Computed values

| crystal | symmetry | method | remark | energy of mixing from Zn3SSeTe and Mg3SSeTe in the Cm structure [meV/atom] |
|---|---|---|---|---|
| triclinic Mg<sub>3</sub>Zn<sub>3</sub>S<sub>2</sub>Se<sub>2</sub>Te<sub>2</sub> | P1, triclinic | HSE | doubtful: it includes the strain energy of another functional's geometry | 17.39 |